Simulation summary

Formula & Symmetry & Functional & Formation energy [eV/atom] & experimental value \\
\hline
Ca2 Na2 O10 Ta3 & I4/mmm & r2SCAN meta-GGA & -3.0 & - \\
Al2 Ga2 Ge1 O8 & C2/m & r2SCAN meta-GGA & -2.5 & - \\
Ir3 Li1 & Imm2 & r2SCAN meta-GGA & -0.2 & - \\
Ho5Pt2Te2 & Cmce & HSE06 hybrid DFT & -1.4 & - \\
B20 CoSi & - & r²SCAN+rVV10 & -0.5 & formation enthalpy -100 kJ/mol (298 K) \\
F6 Mg2 Mn1 & P42/mnm & r²SCAN+U+rVV10 & -3.5 & - \\
Sr2ZnS3 & Pnma & r²SCAN+rVV10 & -2.0 & - \\
F2 H4 N2 Si1 & C2/m & r²SCAN+D4 & -1.4 & - \\
B4 Co21 Nd5 & P6/mmm & r2SCAN meta-GGA & -0.1 & - \\
C3 Ti1 Zr2 & P-3m1 & r2SCAN meta-GGA & -0.9 & - \\
Cd3Te2S & P3m1 & r²SCAN+rVV10 & -0.6 & - \\
AgHg2InSe4 & Cm & r²SCAN+rVV10 & -0.3 & - \\
B4 Ca1 Ta1 & Pbam & r2SCAN meta-GGA & -0.4 & - \\
As2 O12 S1 Zr2 & Pc & r²SCAN+rVV10 & -2.2 & - \\
In8 O19 Ra8 & Cm & r2SCAN meta-GGA & -2.2 & - \\
CaSiAs2 & I-42d & HSE06 hybrid DFT & -0.6 & - \\